First-principles data

r²SCAN run on Ba3NiO4 (No. 167) finished: net magnetic moment = 0.25 μB/atom
r²SCAN run on MgV5Ru6 (No. 71), (001) surface plane, 18.9 Å film finished: surface energy = 2.82 J/m2